Simulation summary

| formula | space group | system | method | remark | E − E(Fm-3m) [meV/atom] |
|---|---|---|---|---|---|
| Cu2Ge (copper germanide) | Pnma, orthorhombic | - | TM | doubtful: it includes the strain energy of another functional's geometry | -168.2 |
| intermetallic Ni2CuSn | P4/mmm, tetragonal | - | WC | doubtful: it includes the strain energy of another functional's geometry | 17.26 |
| double perovskite Ba2LuRuO6 | - | R-3 symmetry prior to optimization | HSE12 | not the ground state; doubtful: it includes the strain energy of another functional's geometry | 0.01 |
| intermetallic MnCu2Ga | P4/mmm, tetragonal | - | rSCAN | not the ground state; doubtful: it includes the strain energy of another functional's geometry | 46.30 |
| Ba2BiTaO6 | R-3 | - | DFT-PBEsol | - | -24.55 |
| Pb2SnTiO6 (lead tin titanium oxide) | P4mm, tetragonal | - | DFT (LDA) | doubtful: it includes the strain energy of another functional's geometry | -16.02 |